tetragonal Sn6Ni4Ca (No. 121) was studied in SOGGA (remark: doubtful: it includes the strain energy of another functional's geometry), where its ΔHf equals -0.37 eV/atom.